crystal, space group, functional, inverse screening length μ [Å⁻¹]
SrY2Se4, C2/m, a fit to the RPA's screening (on r²SCAN's bands), 1.20
BaSrPI, R-3m, a fit to the RPA's screening (on r²SCAN's bands), 1.15